When a neutral O interstitial in La3InO3 (space group C2/m) (28-atom cell) is calculated with DFT (LDA) (remark: doubtful: the cell may not be fully relaxed), the density of states within about 0.4 eV of the Fermi level is 0.365 states/eV per atom.
We ran DFT-PBEsol on the Ni2Co7 (10-10) surface (space group P-31m, #162) (11.0 Å film) and found that its surface energy is 2.87 J/m².